crystal & symmetry & theory & longitudinal speed of sound in a polycrystal [km/s] & transverse speed of sound in a polycrystal [km/s] & elastic Debye temperature [K] \\
\hline
TiFeIrGa & F-43m & MACE-MPA-0 (machine-learned potential) & 5.298 & 2.779 & 387.7 \\
monoclinic Al2TeSSe & Cc & DFT-PBEsol & 3.532 & 2.065 & 224.8 \\